C8H5Br3FNO (space group P-1, no. 2) was studied in r2SCAN+rVV10, where its mean Bader atomic volume of carbon equals 9.3 Å³, its mean Bader atomic volume of hydrogen equals 5.7 Å³, its mean Bader atomic volume of oxygen equals 17.3 Å³, its mean Bader atomic volume of nitrogen equals 13.1 Å³, its mean Bader atomic volume of bromine equals 33.8 Å³ and its mean Bader atomic volume of fluorine equals 15.3 Å³. Within r2SCAN+U, GeO4V (space group I-4, no. 82) is found to have a ∂Eg/∂p of 39.7 meV/GPa, a theoretical band gap volume deformation potential of -0.66 eV, a theoretical direct-gap volume deformation potential aV of 0.14 eV, a logarithmic volume derivative of the magnetic moment of 0.00 and a bulk modulus B of 16.7 GPa.